Relaxed structures from a DFT study of these cases:
- an O vacancy with added 2 H near the interface of orthorhombic Hf0.5Zr0.5O2(100) on amorphous SiO2
- an O vacancy near the interface of orthorhombic Hf0.5Zr0.5O2(100) on amorphous SiO2

They can include metastable forms and reference structures, such as a clean host or a free molecule. Learned potentials proposed many of the starting structures, and made any amorphous part.

A periodic cell (H2Hf25O173Si37Zr25, charge +3, net moment 1 μB), relaxed in r2SCAN:
262
Lattice="11.3069 0 0 0.0483 11.343 0 0 0 25.8547" pbc="T T T"
O 11.169 10.259 0.035
O 2.86 5.985 0.128
O 6.725 1.032 0.163
O 4.937 7.627 0.186
O 7.253 8.807 0.246
O 9.293 1.844 0.287
O 0.325 6.742 0.305
O 4.849 4.059 0.427
O 2.434 10.888 0.366
Zr 2.43 1.807 0.927
Zr 9.114 4.077 0.919
Hf 1.081 4.935 0.906
Hf 3.537 9.241 0.982
Zr 4.631 5.819 1.239
Zr 11.28 8.574 1.155
Zr 6.822 10.655 1.258
Hf 10.459 0.575 1.427
Hf 5.915 2.73 1.357
Hf 8.222 7.356 1.369
O 4.252 1.543 1.792
O 10.919 3.649 1.829
O 6.584 6.144 1.842
O 8.791 10.697 1.752
O 1.848 8.416 1.874
O 7.696 3.277 2.437
O 5.316 10.062 2.412
O 0.928 1.048 2.48
O 2.037 3.365 2.454
O 9.907 7.884 2.537
O 3.231 5.551 2.65
O 8.9 5.563 2.567
O 4.164 7.882 2.614
O 11.034 10.191 2.692
O 6.499 0.981 2.76
O 0.713 6.085 2.935
O 5.297 3.945 3.042
O 7.479 8.628 2.962
O 9.788 1.574 3.132
O 3 10.696 3.082
Zr 4.59 0.472 3.6
Zr 0.269 2.801 3.598
Zr 7.058 5.059 3.61
Zr 2.42 7.299 3.569
Zr 9.261 9.65 3.687
Hf 5.633 8.556 3.919
Hf 7.954 1.77 4.014
Hf 3.426 4.03 3.985
Hf 10.31 6.256 3.976
Hf 1.239 10.849 3.983
O 3.489 1.935 4.5
O 10.336 4.186 4.528
O 5.815 6.49 4.456
O 1.232 8.75 4.506
O 8.101 11.054 4.557
O 9.58 8.038 5.032
O 5.062 10.301 5.048
O 0.502 1.243 5.083
O 7.303 3.506 5.075
O 2.759 5.772 5.113
O 1.674 3.514 5.239
O 8.464 5.771 5.181
O 3.929 8.054 5.23
O 10.686 10.342 5.3
O 6.184 1.25 5.364
O 4.667 4.194 5.734
O 0.17 6.462 5.733
O 6.958 8.769 5.662
O 9.164 1.951 5.818
O 2.437 11.035 5.772
Zr 4.586 6.301 6.218
Zr 0.08 8.582 6.25
Zr 6.862 10.832 6.25
Zr 2.311 1.764 6.278
Zr 9.122 4.032 6.253
Hf 8.125 7.354 6.511
Hf 10.367 0.56 6.638
Hf 5.851 2.841 6.644
Hf 1.392 5.093 6.622
Hf 3.649 9.64 6.572
O 6.435 6.134 7.074
O 1.944 8.499 7.127
O 4.152 1.662 7.229
O 10.957 3.941 7.212
O 8.644 10.793 7.272
O 9.868 7.911 7.617
O 0.812 1.104 7.682
O 7.627 3.383 7.734
O 3.175 5.622 7.705
O 5.41 10.198 7.696
O 8.794 5.62 7.803
O 4.316 7.947 7.819
O 2.028 3.353 7.938
O 11.039 10.16 7.861
O 6.531 1.115 8.05
O 0.794 6.223 8.349
O 7.491 8.405 8.273
O 3.067 10.761 8.43
O 5.27 3.908 8.451
O 9.746 1.702 8.57
Zr 2.537 7.412 8.846
Zr 0.196 2.864 8.941
Zr 6.947 5.201 8.871
Zr 9.149 9.594 8.881
Zr 4.733 0.579 8.971
Hf 10.25 6.303 9.096
Hf 5.687 8.668 9.194
Hf 1.2 10.812 9.151
Hf 7.881 1.975 9.307
Hf 3.446 4.048 9.314
O 5.712 6.608 9.647
O 1.247 8.773 9.657
O 10.249 4.257 9.855
O 3.601 1.965 9.996
O 9.744 8.025 10.146
O 0.527 1.18 10.241
O 2.761 5.816 10.276
O 8.406 6.002 10.364
O 10.621 10.31 10.405
O 5.202 10.366 10.379
O 7.367 3.684 10.464
O 3.901 8.189 10.477
O 1.632 3.527 10.618
O 7.547 9.341 10.595
O 6.335 1.347 10.719
O 0.027 6.459 11.014
O 4.71 4.324 11.074
O 2.268 10.898 11.157
Zr 4.471 6.434 11.433
Zr 0.181 8.546 11.397
Zr 2.263 1.616 11.528
O 9.103 2.146 11.462
Zr 9.059 4.425 11.548
Hf 10.383 0.423 11.72
Hf 8.312 7.686 11.652
Zr 6.642 10.861 11.798
Hf 1.329 5.267 11.891
O 6.455 6.713 12.042
H 8.458 1.843 12.127
Hf 5.902 3.098 12.181
O 1.868 8.193 12.268
Hf 3.331 9.53 12.318
O 10.901 4.022 12.515
O 0.451 1.545 12.728
O 8.566 11.324 12.666
O 9.87 8.295 12.815
O 3.1 5.871 12.879
O 8.826 5.996 12.945
O 3.568 1.202 12.969
O 11.03 10.389 13.033
O 4.609 7.921 13.114
O 7.174 8.831 13.115
O 6.17 1.317 13.246
O 7.402 4.064 13.212
O 5.089 10.509 13.159
O 1.952 3.427 13.299
Si 6.158 7.618 13.419
Si 0.354 2.975 13.478
H 8.551 11.078 13.609
O 4.605 3.534 13.658
O 0.863 5.923 13.777
Si 4.808 0.641 13.866
Si 10.384 9.267 14.037
Si 7.835 5.415 14.126
O 2.623 9.948 14.122
Si 2.333 6.204 14.358
Si 3.214 3.611 14.454
O 6.659 6.51 14.516
O 0.326 8.654 14.803
O 11.023 2.768 14.886
O 9.192 9.625 15.077
O 2.934 4.986 15.238
O 2.618 7.545 15.181
Si 1.88 8.989 15.186
O 4.73 0.738 15.476
O 2.849 2.418 15.483
O 8.654 5.115 15.461
O 0.342 0.349 15.951
Si 11.044 1.821 16.209
Si 4.056 1.902 16.439
O 9.521 7.419 16.433
O 9.482 1.633 16.57
O 5.011 3.22 16.573
Si 9.193 8.998 16.633
Si 9.4 5.833 16.74
O 1.77 9.623 16.675
O 10.783 5.044 17.021
Si 0.539 10.569 17.145
O 0.541 2.673 17.311
O 7.468 3.12 17.309
O 10.436 9.758 17.344
O 7.761 9.196 17.392
Si 6.017 3.624 17.786
O 3.615 1.45 17.92
Si 8.674 2.216 17.851
Si 11.075 3.856 18.113
O 8.614 5.617 18.106
O 6.077 5.2 18.169
O 0.8 0.043 18.496
O 8.07 0.97 18.659
O 9.72 3.141 18.684
Si 7.056 8.954 18.885
Si 7.323 5.851 19.024
O 5.547 2.762 19.065
O 5.444 9.086 19.161
O 0.683 4.369 19.304
O 7.318 7.426 19.287
Si 4.234 1.873 19.387
O 1.3 6.928 19.674
O 7.784 9.994 19.877
Si 8.438 0.096 19.966
O 0.549 9.393 20.035
Si 0.306 10.972 19.972
O 4.695 0.542 20.146
O 10.061 11.277 20.077
O 3.28 2.676 20.432
O 7.47 5.086 20.428
Si 1.17 5.464 20.356
O 3.076 8.774 20.426
Si 1.544 8.264 20.564
Si 4.686 8.813 20.596
O 2.622 5.12 20.946
O 0.994 0.445 21.134
O 7.963 0.914 21.247
O 5.079 4.382 21.21
O 5.187 7.445 21.317
Si 3.568 3.934 21.448
O 0.156 5.544 21.621
Si 4.693 0.16 21.726
Si 6.585 4.628 21.701
O 5.098 9.939 21.693
O 1.05 7.96 22.088
O 7.221 3.271 22.28
O 3.264 0.385 22.392
Si 7.227 1.674 22.426
Si 1.695 0.638 22.557
O 5.735 1.073 22.559
O 6.5 5.781 22.838
Si 0.428 6.628 22.795
Si 5.459 7.023 22.857
O 3.386 3.689 23.051
O 1.41 2.117 23.158
O 4.078 6.68 23.621
O 10.382 6.753 23.666
O 6.166 8.224 23.715
O 1.21 10.909 23.667
O 8.084 1.382 23.778
O 1.585 6.189 23.829
Si 2.525 2.836 24.12
Si 2.806 6.912 24.616
O 3.325 1.718 24.968
O 2.63 8.441 25.143
Si 10.179 6.411 25.243
Si 5.883 8.659 25.218
Si 1.124 11.083 25.249
Si 7.917 1.869 25.275
O 1.874 3.554 25.487
O 10.678 4.756 25.505
O 5.203 10.078 25.628
O 7.423 3.369 25.655
O 0.59 1.206 25.8
O 8.635 5.861 25.803
O 9.671 7.958 25.842

A periodic cell (H2Hf25O173Si37Zr25, charge +3, net moment 1 μB), relaxed in r2SCAN:
262
Lattice="11.3069 0 0 0.0483 11.343 0 0 0 25.8547" pbc="T T T"
O 11.171 10.26 0.022
O 2.858 5.983 0.132
O 6.731 1.027 0.166
O 4.938 7.628 0.182
O 7.256 8.8 0.243
O 9.298 1.84 0.286
O 0.324 6.732 0.3
O 4.85 4.049 0.439
O 2.437 10.886 0.358
Zr 2.444 1.803 0.92
Zr 9.12 4.069 0.917
Hf 1.082 4.926 0.897
Hf 3.54 9.243 0.983
Zr 11.29 8.572 1.135
Zr 4.639 5.82 1.23
Zr 6.834 10.648 1.251
Hf 10.472 0.574 1.419
Hf 5.926 2.723 1.363
Hf 8.231 7.347 1.362
O 8.803 10.691 1.745
O 4.266 1.53 1.787
O 10.927 3.638 1.824
O 6.592 6.131 1.838
O 1.853 8.41 1.873
O 7.712 3.27 2.44
O 5.34 10.057 2.417
O 0.947 1.041 2.465
O 2.051 3.363 2.454
O 9.924 7.875 2.522
O 8.911 5.556 2.562
O 4.174 7.881 2.608
O 3.268 5.541 2.661
O 11.049 10.183 2.673
O 6.515 0.977 2.765
O 0.733 6.068 2.928
O 7.494 8.617 2.955
O 9.804 1.566 3.132
O 5.318 3.915 3.06
O 3.026 10.679 3.058
Zr 4.612 0.466 3.597
Zr 0.288 2.798 3.589
Zr 7.066 5.053 3.611
Zr 2.436 7.286 3.561
Zr 9.269 9.64 3.666
Hf 5.644 8.551 3.918
Hf 7.97 1.768 4.019
Hf 3.446 4.018 3.992
Hf 10.325 6.25 3.964
Hf 1.268 10.829 3.952
O 3.502 1.92 4.495
O 10.358 4.183 4.528
O 5.827 6.486 4.452
O 1.252 8.734 4.495
O 8.133 11.054 4.56
O 0.522 1.221 5.048
O 9.596 8.03 5.019
O 7.323 3.503 5.088
O 2.771 5.765 5.116
O 5.072 10.301 5.051
O 1.69 3.499 5.248
O 8.479 5.767 5.168
O 3.944 8.053 5.228
O 10.715 10.315 5.259
O 6.212 1.245 5.375
O 6.974 8.772 5.646
O 4.679 4.189 5.744
O 0.181 6.454 5.729
O 9.195 1.957 5.828
O 2.441 11.022 5.763
Zr 4.595 6.305 6.225
Zr 0.106 8.564 6.24
Zr 2.337 1.746 6.282
Zr 9.139 4.041 6.251
Zr 6.878 10.824 6.256
Hf 10.411 0.527 6.535
Hf 8.141 7.353 6.493
Hf 1.413 5.091 6.62
Hf 3.669 9.637 6.579
Hf 5.863 2.836 6.654
O 6.449 6.129 7.06
O 1.958 8.493 7.12
O 4.159 1.667 7.227
O 10.966 3.925 7.228
O 8.666 10.799 7.251
O 9.886 7.916 7.607
O 0.788 1.139 7.66
O 3.194 5.629 7.708
O 5.424 10.204 7.71
O 7.659 3.383 7.762
O 8.814 5.634 7.791
O 4.33 7.954 7.821
O 11.049 10.181 7.834
O 2.063 3.372 7.942
O 6.51 1.126 8.072
O 7.494 8.397 8.238
O 0.809 6.212 8.347
O 3.065 10.767 8.422
O 5.3 3.905 8.467
O 9.718 1.697 8.571
Zr 6.966 5.237 8.866
Zr 2.552 7.422 8.853
Zr 9.141 9.563 8.859
Zr 4.73 0.568 9.018
Zr 0.296 2.928 8.967
H 9.858 0.91 9.135
Hf 10.27 6.307 9.101
Hf 1.2 10.815 9.148
Hf 5.702 8.693 9.223
Hf 3.485 4.059 9.337
Hf 7.735 2.037 9.389
O 1.243 8.78 9.647
O 5.72 6.615 9.651
O 10.261 4.264 9.848
O 3.564 1.968 9.989
O 9.759 8.034 10.142
O 0.495 1.21 10.199
O 2.767 5.828 10.278
O 8.424 6.012 10.354
O 10.627 10.331 10.381
O 5.201 10.381 10.41
O 7.313 3.752 10.504
O 3.91 8.199 10.468
O 7.518 9.303 10.544
O 1.631 3.548 10.616
O 6.279 1.389 10.717
O 0.035 6.477 11.016
O 4.683 4.325 11.099
O 2.241 10.909 11.148
O 9.093 2.213 11.401
Zr 4.465 6.448 11.441
Zr 0.187 8.577 11.412
Zr 2.239 1.61 11.541
Zr 9.06 4.436 11.557
Hf 8.314 7.691 11.636
Hf 10.32 0.401 11.758
Hf 1.327 5.289 11.904
Zr 6.712 10.821 11.912
H 8.456 1.787 12.015
O 6.452 6.712 12.047
Hf 5.893 3.115 12.228
O 1.887 8.21 12.248
Hf 3.345 9.564 12.328
O 8.542 11.336 12.37
O 10.9 4.045 12.517
O 0.425 1.563 12.717
O 9.852 8.306 12.801
O 3.098 5.885 12.891
O 8.825 6.006 12.948
O 3.55 1.186 12.97
O 11.035 10.369 13.031
O 4.607 7.933 13.11
O 7.16 8.849 13.079
O 7.393 4.085 13.243
O 5.088 10.503 13.232
O 6.148 1.332 13.255
O 1.939 3.437 13.305
Si 6.156 7.63 13.414
Si 0.338 2.984 13.477
O 4.582 3.542 13.685
O 0.856 5.949 13.776
Si 4.797 0.647 13.887
Si 10.335 9.281 14.042
Si 7.84 5.436 14.141
O 2.591 9.965 14.111
Si 2.324 6.225 14.366
Si 3.187 3.626 14.473
O 6.674 6.549 14.525
O 0.295 8.66 14.793
O 11.01 2.785 14.887
O 9.155 9.57 15.098
O 2.605 7.57 15.177
Si 1.845 9.005 15.175
O 2.909 5.004 15.251
O 4.71 0.766 15.493
O 2.825 2.437 15.503
O 8.653 5.134 15.477
O 0.315 0.352 15.94
Si 11.02 1.824 16.201
Si 4.036 1.922 16.456
O 9.54 7.408 16.496
O 9.461 1.647 16.564
O 4.987 3.242 16.6
Si 9.184 8.985 16.651
O 1.746 9.634 16.666
Si 9.4 5.825 16.772
O 10.778 5.027 17.043
Si 0.515 10.579 17.139
O 0.526 2.657 17.311
O 7.452 3.121 17.326
O 7.752 9.176 17.416
O 10.416 9.772 17.355
Si 6.005 3.629 17.808
O 3.597 1.459 17.936
Si 8.66 2.21 17.854
Si 11.066 3.832 18.127
O 8.607 5.594 18.132
O 6.069 5.202 18.204
O 0.783 0.052 18.491
O 8.065 0.954 18.655
O 9.711 3.121 18.699
Si 7.053 8.941 18.904
O 5.541 2.757 19.083
Si 7.324 5.844 19.053
O 5.438 9.062 19.166
O 0.682 4.336 19.317
O 7.329 7.418 19.324
Si 4.227 1.868 19.399
O 1.272 6.909 19.667
O 7.763 9.994 19.897
Si 8.432 0.09 19.968
O 0.555 9.389 20.018
Si 0.3 10.966 19.964
O 4.69 0.532 20.149
O 10.053 11.256 20.089
O 3.277 2.67 20.449
Si 1.162 5.446 20.355
O 3.068 8.736 20.419
O 7.475 5.074 20.456
Si 1.53 8.246 20.551
Si 4.674 8.789 20.596
O 2.621 5.121 20.942
O 0.995 0.439 21.124
O 7.97 0.931 21.24
O 5.076 4.387 21.218
O 5.184 7.426 21.321
Si 3.565 3.937 21.451
O 0.155 5.521 21.627
Si 4.688 0.143 21.726
Si 6.58 4.619 21.721
O 5.072 9.918 21.694
O 1.032 7.949 22.076
O 7.197 3.26 22.309
O 3.264 0.389 22.393
Si 7.224 1.661 22.43
Si 1.694 0.636 22.546
O 5.742 1.037 22.564
Si 0.424 6.617 22.79
O 6.494 5.772 22.86
Si 5.456 7.017 22.863
O 3.383 3.696 23.054
O 1.409 2.114 23.152
O 4.074 6.681 23.63
O 10.376 6.74 23.66
O 6.166 8.223 23.713
O 1.21 10.906 23.658
O 8.088 1.367 23.78
O 1.581 6.19 23.83
Si 2.524 2.831 24.114
Si 2.8 6.912 24.619
O 3.329 1.714 24.959
O 2.622 8.439 25.149
Si 10.178 6.401 25.236
Si 5.885 8.658 25.215
Si 1.128 11.084 25.238
Si 7.922 1.863 25.273
O 1.879 3.548 25.483
O 10.68 4.745 25.5
O 5.208 10.077 25.63
O 7.427 3.363 25.657
O 0.597 1.206 25.792
O 8.637 5.852 25.799
O 9.673 7.952 25.831

A periodic cell (H2Hf25O173Si37Zr25, charge +3, net moment 1 μB), relaxed in r2SCAN:
262
Lattice="11.3069 0 0 0.0483 11.343 0 0 0 25.8547" pbc="T T T"
O 11.176 10.282 0.028
O 6.732 1.051 0.146
O 2.859 6.001 0.151
O 4.937 7.647 0.197
O 7.256 8.816 0.25
O 9.302 1.858 0.288
O 0.323 6.753 0.312
O 4.855 4.074 0.437
O 2.441 10.906 0.359
Zr 2.448 1.828 0.912
Zr 9.124 4.093 0.919
Hf 1.086 4.945 0.892
Hf 3.54 9.261 0.992
Zr 11.295 8.594 1.143
Zr 4.646 5.837 1.241
Zr 6.832 10.676 1.239
Hf 10.482 0.597 1.419
Hf 5.941 2.751 1.354
Hf 8.235 7.366 1.37
O 8.803 10.707 1.741
O 4.276 1.555 1.773
O 10.932 3.654 1.822
O 6.599 6.146 1.844
O 1.853 8.435 1.89
O 7.724 3.296 2.443
O 2.06 3.397 2.443
O 5.36 10.082 2.432
O 0.956 1.069 2.464
O 9.929 7.903 2.536
O 8.921 5.581 2.566
O 4.175 7.913 2.624
O 6.531 1.007 2.735
O 3.283 5.573 2.681
O 11.054 10.213 2.679
O 0.736 6.09 2.942
O 7.498 8.618 2.968
O 3.035 10.702 3.047
O 9.812 1.579 3.136
O 5.328 3.934 3.059
Zr 4.628 0.507 3.57
Zr 0.305 2.835 3.583
Zr 7.075 5.075 3.621
Zr 2.439 7.308 3.578
Zr 9.257 9.674 3.647
Hf 5.651 8.564 3.937
Hf 1.29 10.847 3.947
Hf 7.981 1.787 4.013
Hf 3.458 4.043 3.998
Hf 10.326 6.281 3.979
O 3.495 1.935 4.472
O 10.368 4.207 4.529
O 5.832 6.505 4.46
O 1.247 8.768 4.511
O 8.075 11.06 4.558
O 0.554 1.253 5.04
O 9.575 8.077 5.041
O 7.343 3.521 5.1
O 2.774 5.787 5.127
O 5.044 10.336 5.061
O 1.71 3.52 5.246
O 8.489 5.789 5.172
O 3.944 8.072 5.246
O 6.153 1.306 5.306
O 10.672 10.354 5.277
O 4.684 4.195 5.748
O 0.18 6.484 5.74
O 6.949 8.799 5.675
O 9.198 1.959 5.818
O 2.439 11.038 5.768
Zr 6.724 10.905 6.227
Zr 2.396 1.775 6.287
Zr 9.151 4.061 6.264
Zr 4.588 6.322 6.251
Zr 0.104 8.589 6.259
H 9.046 10.093 6.388
Hf 10.525 0.634 6.521
Hf 8.118 7.363 6.511
Hf 1.417 5.102 6.628
Hf 3.636 9.643 6.616
Hf 5.892 2.869 6.672
O 6.451 6.118 7.066
O 1.942 8.518 7.148
O 8.683 10.665 7.087
O 4.208 1.661 7.231
O 10.984 3.891 7.205
O 0.872 1.163 7.648
O 9.873 7.958 7.625
O 3.191 5.641 7.71
O 5.41 10.192 7.722
O 7.69 3.381 7.79
O 8.833 5.651 7.787
O 4.311 7.951 7.843
O 11.028 10.242 7.829
O 2.081 3.388 7.946
O 6.598 1.062 7.991
O 0.806 6.22 8.339
O 7.481 8.388 8.264
O 3.08 10.77 8.439
O 9.753 1.59 8.462
O 5.305 3.895 8.461
Zr 6.985 5.231 8.884
Zr 2.536 7.414 8.89
Zr 4.794 0.567 9.04
Zr 0.321 2.927 8.979
Zr 9.118 9.534 8.964
H 10.009 0.885 9.079
Hf 10.282 6.333 9.126
Hf 1.215 10.803 9.148
Hf 5.692 8.67 9.254
Hf 7.804 2.01 9.434
Hf 3.498 4.034 9.367
O 5.716 6.596 9.658
O 1.197 8.777 9.651
O 10.326 4.317 9.807
O 3.574 1.939 10.005
O 0.541 1.199 10.158
O 9.749 8.045 10.192
O 2.765 5.804 10.277
O 8.446 5.968 10.351
O 5.189 10.361 10.421
O 10.559 10.393 10.38
O 7.279 3.736 10.491
O 3.895 8.173 10.492
O 6.272 1.35 10.638
O 1.637 3.53 10.618
O 7.489 9.23 10.584
O 0.059 6.517 11.018
O 9.189 2.197 11.082
O 4.69 4.301 11.107
O 2.204 10.853 11.156
Zr 2.215 1.563 11.543
Zr 9.077 4.296 11.499
Zr 4.458 6.414 11.458
Zr 0.174 8.655 11.457
Hf 10.184 0.491 11.742
Hf 8.326 7.609 11.692
Hf 1.292 5.282 11.901
Zr 6.703 10.755 11.953
O 6.442 6.656 12.06
Hf 5.92 3.064 12.218
O 1.864 8.216 12.275
Hf 3.331 9.55 12.366
O 8.497 11.27 12.405
O 10.898 4.009 12.511
O 0.386 1.538 12.701
O 9.855 8.26 12.841
O 3.064 5.867 12.883
O 8.825 5.914 12.925
O 3.489 1.064 12.989
O 10.989 10.365 12.996
O 4.599 7.881 13.131
O 7.16 8.779 13.113
O 6.091 1.272 13.205
O 1.94 3.386 13.295
O 7.389 4.004 13.263
O 5.091 10.432 13.284
Si 6.147 7.564 13.436
Si 0.339 2.952 13.476
O 4.568 3.467 13.654
O 0.835 5.9 13.79
Si 4.766 0.59 13.894
Si 10.32 9.298 14.042
Si 7.853 5.362 14.131
O 2.598 9.933 14.155
Si 2.304 6.188 14.37
Si 3.186 3.581 14.457
O 6.678 6.47 14.528
O 0.277 8.68 14.804
O 11.034 2.767 14.896
O 9.144 9.586 15.106
O 2.922 4.965 15.231
O 2.565 7.527 15.196
Si 1.828 8.975 15.203
O 4.719 0.747 15.499
O 2.824 2.406 15.505
O 8.675 5.095 15.472
O 0.323 0.336 15.958
Si 11.033 1.811 16.212
Si 4.04 1.904 16.458
O 9.526 7.4 16.474
O 9.47 1.639 16.565
O 4.986 3.229 16.596
Si 9.174 8.978 16.647
O 1.734 9.599 16.697
Si 9.402 5.816 16.759
O 10.784 5.028 17.049
Si 0.507 10.557 17.153
O 0.529 2.651 17.326
O 7.451 3.111 17.317
O 7.744 9.165 17.417
O 10.404 9.756 17.368
Si 8.661 2.204 17.848
Si 6.007 3.623 17.8
O 3.606 1.446 17.941
Si 11.063 3.83 18.131
O 8.605 5.596 18.122
O 6.071 5.196 18.196
O 0.773 0.038 18.502
O 8.067 0.946 18.648
O 9.704 3.12 18.697
Si 7.05 8.937 18.906
Si 7.324 5.84 19.045
O 5.546 2.757 19.081
O 5.436 9.067 19.174
O 0.666 4.337 19.331
O 7.319 7.413 19.328
Si 4.234 1.868 19.4
O 1.259 6.915 19.676
O 7.765 9.989 19.898
Si 8.425 0.09 19.967
O 0.535 9.389 20.05
Si 0.29 10.968 19.977
O 10.046 11.268 20.112
O 4.704 0.542 20.163
O 3.279 2.675 20.443
Si 1.153 5.451 20.361
O 3.062 8.747 20.411
O 7.477 5.072 20.451
Si 1.528 8.251 20.559
Si 4.668 8.797 20.599
O 2.616 5.128 20.937
O 0.995 0.448 21.126
O 7.945 0.936 21.23
O 5.072 4.401 21.206
O 5.17 7.434 21.33
Si 3.564 3.945 21.441
O 0.158 5.527 21.643
Si 4.691 0.149 21.738
Si 6.575 4.628 21.713
O 5.062 9.922 21.704
O 1.057 7.949 22.091
O 7.182 3.266 22.31
O 3.264 0.403 22.398
Si 7.22 1.668 22.43
Si 1.693 0.649 22.546
O 5.745 1.033 22.589
Si 0.432 6.624 22.801
O 6.49 5.779 22.856
Si 5.453 7.024 22.869
O 3.385 3.708 23.046
O 1.406 2.127 23.151
O 4.075 6.69 23.646
O 10.383 6.765 23.668
O 6.165 8.228 23.722
O 1.21 10.92 23.66
O 8.106 1.39 23.772
O 1.581 6.194 23.852
Si 2.524 2.848 24.106
Si 2.801 6.924 24.633
O 3.33 1.733 24.955
Si 10.181 6.425 25.242
O 2.619 8.452 25.164
Si 5.886 8.669 25.222
Si 1.133 11.101 25.239
Si 7.932 1.884 25.264
O 1.88 3.568 25.476
O 10.683 4.768 25.502
O 5.209 10.091 25.635
O 7.437 3.385 25.654
O 0.602 1.226 25.791
O 8.64 5.874 25.802
O 9.676 7.974 25.842
